First-principles data

Compound; Symmetry; Case; Functional; Remark; Substitution energy [eV]
CaCu₃S₃; #148; Sc(Ca), 1 out of 8; r2SCAN+SOC; doubtful: it includes the strain energy of another functional's geometry; -0.39
spinel Mg₂GeO₄; -; Si(Ge), 1 out of 8; PBEsol+D3(BJ); -; -3.04
TaPd; #129; Au(Pd), 1 out of 16; PBEsol; -; 0.51
CaAs₂; #62; Ge(As) (7-fold site), 1 out of 16; PET-OMat-S (machine-learned potential); -; 0.45
ZrCo₃B₂; #166; Y(Zr) (site 1 of 2), 1 out of 6; OFR2; doubtful: it includes the strain energy of another functional's geometry; 0.72
chalcopyrite CuGaTe2; I-42d; In substituting for Cu, 1 in 8; r²SCAN; doubtful; 1.62
AgVO3; P1; Au substituting for Ag (site 2 of 4), 1 in 8; PBEsol; doubtful: it relaxed to a cell whose proportions differ from the given one's by over 8%; 0.87
Zn₆SSe₅; #25; In(Zn) (site 3 of 4), 1 out of 24; r2SCAN+rVV10; doubtful: it includes the strain energy of another functional's geometry; 1.78
Cu2ZnSnS4; I-42m; Se substituting for Zn, 1 in 4; r2SCAN+rVV10; -; 3.66
wurtz-stannite Ag₂CdSiS₄; -; Bi(Si), 1 out of 4; HSE06; -; 2.89
NbSe₂; #194; Sn(Nb) (site 2 of 2), 1 out of 12; vdW-DF-C09; doubtful: it includes the strain energy of another functional's geometry; 3.30
Ga₃Al₄N₇; #8; Ge(Ga) (site 1 of 3), 1 out of 6; PBEsol; -; 2.21